transition-state theory on r²SCAN+rVV10 (no better than guessing on published processes) run on bare Cu(111) versus methylated amorphous SiO2 (a model of SiOCH), with 2.8 Si-CH3 and 1.4 OH per nm², initial uptake of TaCl5 after the inhibitor (dimethylamino)trimethylsilane (100 Pa; a full layer wherever it stays), precursor at 10 Pa (remark: this method missed its lab check on sticking probabilities; first steps on ideal surfaces, not a film's selectivity; one patch of a glass that a learned potential made; the limits are for a further step that takes 1 s or no time; the slab may have a lower form; this approach missed its lab check on selectivity) finished: lower limit of log10 r_uptake(Cu(111)) − log10 r_uptake(SiOCH) at 400 °C = 11.7, lower limit of log10 r_uptake(Cu(111)) − log10 r_uptake(SiOCH) at 550 °C = 7.4, upper limit of log10 of the uptake rate on Cu(111) over that on SiOCH at 400 °C = 13.9, upper limit of log10 of the uptake rate on Cu(111) over that on SiOCH at 550 °C = 12.1